{"formula": "gaseous SiCpF2⁻", "case": "singlet, anion of: (cyclopentadienyl)difluorosilicon", "xc": "ωB97X-D3(BJ)", "Hirshfeld partial charge on silicon [e]": 0.08, "total Hirshfeld charge of the cyclopentadienyl group [e]": -0.51, "Hirshfeld charge on each F atom [e]": -0.29}